Calculated properties

According to r2SCAN, orthorhombic Ti₂GaGe₃ in Amm2 (+2.4% biaxial strain in the (001) plane, other dimensions held) has an average nearest-neighbor distance of 2.659 angstrom, a shortest center-to-vertex distance in the Ge coordination polyhedron of 2.621 angstrom and a maximum first-shell bond length around germanium of 3.250 angstrom.
At the r2SCAN level, RhIn2 in P4/mmm (on the lattice of CoIn2) shows an average nearest-neighbor distance of 2.659 angstrom and a ⟨dNN⟩ (Rh site, 10-fold coordination) of 2.709 angstrom.
According to r2SCAN, trigonal SrMgAu₂Sn₂ in P-3m1 (on the lattice of SrMgAu2Ga2) has an average nearest-neighbor distance of 2.765 angstrom and a ⟨dNN⟩ (Sn site, 7-fold coordination) of 2.900 angstrom.
According to r2SCAN, cubic ordered Ga₀.₂₅Al₀.₇₅As in P-43m (+3% biaxial strain in the (001) plane, other dimensions held) has an average nearest-neighbor distance of 2.505 angstrom, a shortest center-to-vertex distance in the Ga coordination polyhedron of 2.513 angstrom and a maximum first-shell bond length around gallium of 2.513 angstrom.
At the r2SCAN level, tetragonal Cd₂SiS₄ in I-42m (on the lattice of Hg2SiS4) shows an average nearest-neighbor distance of 2.249 angstrom and a ⟨dNN⟩ (Cd site, 4-fold coordination) of 2.545 angstrom.
At the HSE06 level, rock salt yttrium nitride in Fm-3m (+1.2% shear strain between [001] and [110]) shows an average nearest-neighbor distance of 2.441 angstrom, a shortest center-to-vertex distance in the N coordination polyhedron of 2.441 angstrom and a maximum first-shell bond length around nitrogen of 2.441 angstrom.
At the r2SCAN level, CaScPt2Ga2 in P-3m1 (on the lattice of SrScPt2Ga2) shows an average nearest-neighbor distance of 2.738 angstrom and a ⟨dNN⟩ (Ca site, 14-fold coordination) of 3.422 angstrom.
According to HSE06, tetragonal Al₄NPAs₂ in P-42m (+2% biaxial strain in the (001) plane, other dimensions held) has an average nearest-neighbor distance of 2.181 angstrom, a shortest center-to-vertex distance in the N coordination polyhedron of 2.035 angstrom and a maximum first-shell bond length around nitrogen of 2.035 angstrom.
According to r2SCAN, tetragonal Mg₃GeSe₄ in I-42m (on the lattice of Mg3SnSe4) has an average nearest-neighbor distance of 2.638 angstrom and a ⟨dNN⟩ (Ge site, 4-fold coordination) of 2.772 angstrom.
According to r2SCAN, trigonal ordered In₀.₂₅Al₀.₇₅N in P3m1 (+2.4% biaxial strain in the (0001) plane, other dimensions held) has an average nearest-neighbor distance of 1.929 angstrom, a shortest center-to-vertex distance in the In coordination polyhedron of 2.090 angstrom and a maximum first-shell bond length around indium of 2.225 angstrom.
According to r2SCAN+rVV10, rhombohedral GeIn₂Te₄ in R-3m (on the lattice of GeBi2Te4) has an average nearest-neighbor distance of 2.933 angstrom and a ⟨dNN⟩ (In site, 6-fold coordination) of 3.051 angstrom.
According to r2SCAN, tetragonal NbCrN in P4/nmm (+2% uniaxial strain along [001], other dimensions held) has an average nearest-neighbor distance of 2.095 angstrom, a shortest center-to-vertex distance in the Cr coordination polyhedron of 2.067 angstrom and a maximum first-shell bond length around chromium of 2.067 angstrom.
According to r2SCAN, monoclinic Tl₄SiGe₃P₄ in Cm (on the lattice of Al4SiGe3P4) has an average nearest-neighbor distance of 2.346 angstrom and a ⟨dNN⟩ (Tl site, 4-fold coordination) of 2.454 angstrom.
Experiment gives NdIr2 (Fd-3m) a = 7.605 Å (C15 Cu2Mg type). According to PBEsol, cubic NdIr₂ in Fd-3m has an average nearest-neighbor distance of 2.817 angstrom, a unit cell dimension a of 7.535 angstrom and a mean nearest-neighbour (NN) distance of iridium for a coordination number of 6 of 2.664 angstrom.
At the r2SCAN level, SnSi3 in R3m (+1.6% biaxial strain in the (0001) plane, other dimensions held) shows an average nearest-neighbor distance of 2.435 angstrom, a shortest center-to-vertex distance in the Si coordination polyhedron of 2.355 angstrom and a maximum first-shell bond length around silicon of 2.617 angstrom.
At the r2SCAN level, BaHfN2 in I-42d (on the lattice of BaTiN2) shows an average nearest-neighbor distance of 2.164 angstrom and a ⟨dNN⟩ (Hf site, 4-fold coordination) of 2.009 angstrom.
According to r2SCAN, monoclinic CsGaTe₂ in C2/c (on the lattice of CsGaSe2) has an average nearest-neighbor distance of 2.884 angstrom and a ⟨dNN⟩ (Te site, 2-fold coordination) of 2.605 angstrom.
At the HSE06 level, orthorhombic InGa₂P₂Sb in Imm2 (-2.25% uniaxial strain along [010], other dimensions held) shows an average nearest-neighbor distance of 2.455 angstrom, a shortest center-to-vertex distance in the Ga coordination polyhedron of 2.401 angstrom and a maximum first-shell bond length around gallium of 2.576 angstrom.
At the PBEsol level, In2TiF6 in C2/m (+3% shear strain between [001] and [010]) shows an average nearest-neighbor distance of 2.014 angstrom, a shortest center-to-vertex distance in the Ti coordination polyhedron of 1.864 angstrom and a maximum first-shell bond length around titanium of 1.905 angstrom.
At the r2SCAN level, rhombohedral Al₄BAs₄Sb in R3m (on the lattice of Ga4BAs4Sb) shows an average nearest-neighbor distance of 2.366 angstrom and a ⟨dNN⟩ (Al site, 4-fold coordination) of 2.469 angstrom.
According to PBEsol, orthorhombic PtCd₅ in Cmmm (on the lattice of PtAu5) has an average nearest-neighbor distance of 2.815 angstrom and a ⟨dNN⟩ (Cd site, 12-fold coordination) of 2.869 angstrom.
According to r2SCAN, Cd2PbSTe2 in P3m1 (on the lattice of Cd2HgSTe2) has an average nearest-neighbor distance of 2.689 angstrom and a ⟨dNN⟩ (Pb site, 4-fold coordination) of 3.029 angstrom.
According to r2SCAN, orthorhombic In₄GaPAs₄ in Imm2 (-2.4% uniaxial strain along [010], other dimensions held) has an average nearest-neighbor distance of 2.550 angstrom, a shortest center-to-vertex distance in the In coordination polyhedron of 2.547 angstrom and a maximum first-shell bond length around indium of 2.616 angstrom.
According to r2SCAN, tetragonal TaNb₂Mo₅ in I4/mmm (-1.5% biaxial strain in the (001) plane, other dimensions held) has an average nearest-neighbor distance of 2.739 angstrom, a shortest center-to-vertex distance in the Ta coordination polyhedron of 2.736 angstrom and a maximum first-shell bond length around tantalum of 2.736 angstrom.
At the HSE06 level, Ga5AlP4As2 in P3m1 (+2% uniaxial strain along [11-20], other dimensions held) shows an average nearest-neighbor distance of 2.357 angstrom, a shortest center-to-vertex distance in the Al coordination polyhedron of 2.412 angstrom and a maximum first-shell bond length around aluminum of 2.534 angstrom.
At the PBEsol level, tetragonal LaOs₂Si₂ in I4/mmm (on the lattice of TbOs2Si2) shows an average nearest-neighbor distance of 2.523 angstrom and a ⟨dNN⟩ (La site, 16-fold coordination) of 3.167 angstrom.
According to r2SCAN, Al2B2P3As in P3m1 (+1.5% shear strain between [0001] and [11-20]) has an average nearest-neighbor distance of 2.125 angstrom, a shortest center-to-vertex distance in the B coordination polyhedron of 1.985 angstrom and a maximum first-shell bond length around boron of 2.150 angstrom.
At the r2SCAN level, orthorhombic ordered TiSi₀.₅Ge₁.₅ in Amm2 (on the lattice of Mo2SiGe3) shows an average nearest-neighbor distance of 2.662 angstrom and a ⟨dNN⟩ (Ti site, 10-fold coordination) of 2.689 angstrom.
At the r2SCAN level, BaO2 in C2/m (remark: doubtful: two programs disagree under PBEsol) shows an average nearest-neighbor distance of 1.889 angstrom and a c-axis lattice parameter of 3.809 angstrom.
At the r2SCAN level, orthorhombic Hf₂WTiSi₄ in Pmm2 (on the lattice of Nb2WTiSi4) shows an average nearest-neighbor distance of 2.589 angstrom and a ⟨dNN⟩ (Hf site, 12-fold coordination) of 2.863 angstrom.
At the HSE06 level, monoclinic ZnSeF in C2 (+2.4% biaxial strain in the (001) plane, other dimensions held) shows an average nearest-neighbor distance of 2.086 angstrom, a shortest center-to-vertex distance in the F coordination polyhedron of 1.930 angstrom and a maximum first-shell bond length around fluorine of 1.947 angstrom.
At the r2SCAN level, cubic Hf₃InN in Pm-3m (on the lattice of Ti3InN) shows an average nearest-neighbor distance of 2.264 angstrom and a ⟨dNN⟩ (Hf site, 2-fold coordination) of 2.091 angstrom.